hcp Ag (P63/mmc), (10-11) surface, 10.9 Å film; BLYP; work function 3.9 eV [measured: Ag (phase not stated): work function = 4.64 eV (one particular crystal face)]
Rh2BaSi2 (P21/c), (010) surface, slab thickness = 6.6 Å; r2SCAN; work function 3.5 eV
Bi3Sr4Ba2O2 (I4/mmm), (101) surface, slab thickness = 9.9 Å; PBEsol; work function 2.8 eV
Cu2AgMg, (100)-oriented film, thickness ≈ 10 Å, indexed as {110} in the underlying tetragonal cell, In substituted for the outermost Ag; HSE06; work function 3.9 eV
TiPt7 (I4/mmm), (100) surface, 7.8 Å film; HSE06; work function 5.2 eV
Ga5Co2Sr (Immm), (100) surface, slab thickness = 7.9 Å; HSE12; work function 4.2 eV
Sc2TiMnSi2 (P-4m2), (001) surface, 7.0 Å film; r2SCAN (remark: doubtful); work function 2.9 eV
CuRh2W, (100)-oriented film, thickness ≈ 8 Å, indexed as {110} in the underlying tetragonal cell, Co substituted for the outermost Cu; PBEsol; work function 5.0 eV
Hf2N (Pnnm), (001) surface, 4.8 Å film; HSE06; work function 3.5 eV
InAuSr (Pnma), (010) surface, slab thickness = 7.1 Å; HSE06; work function 3.1 eV
ReWS4 (Pmmn), 2D slab, thickness 1 layer; r2SCAN; work function 4.5 eV
Mo4W5, (100)-oriented film, slab thickness of about 9 Å; BLYP; work function 3.2 eV
GaNi4Zr2Sb (P-3m1), (10-10) surface, slab thickness = 10.7 Å; mTASK; work function 2.8 eV
NiCo4 (Immm), (010) surface, slab thickness = 5.2 Å; PBEsol; work function 4.9 eV
AlMo (P4/nmm), (100) surface, slab thickness = 9.6 Å; HSEsol; work function 4.0 eV
NbPtGe (P21/m), (010) surface, 3.9 Å film; r2SCAN+SOC; work function 4.6 eV